Within HSE06+TS (on r2SCAN+rVV10's structures), 2H-WS$_2$ (space group P6$_3$/mmc) (scheme: MBD-FI, parts: layers) is found to have an exfoliation energy in HSE06+TS of 34.6 meV/Å².
BaSb2F12 (space group P-1) (scheme: MBD-FI, parts: layers) was studied in HSE06+TS (on r2SCAN+rVV10's structures), where its exfoliation energy in HSE06+TS equals 12.9 meV/Å².
Ge3TaSb23Se43 (space group R3) (scheme: MBD-FI, parts: layers) was studied in HSE06+TS (on r2SCAN+rVV10's structures), where its exfoliation energy in HSE06+TS equals 2.5 meV/Å².